First-principles data

formula & space group & case & functional & mean distance to the nearest neighbour [Å] & distance between the film's outermost nuclei [Å] & shortest distance between two atoms [Å] \\
\hline
Al4 Ni1 Rh2 Ru1(1 1 0) surface & P4mm & film 4.2 angstroms in thickness & DFT-r2SCAN & 2.489 & 2.131 & 2.432 \\
Ag2 Ba1 In1 Mg1(1 0 0) surface & I-4m2 & film 6.8 angstroms in thickness & DFT-r2SCAN & 2.934 & 4.451 & 2.775 \\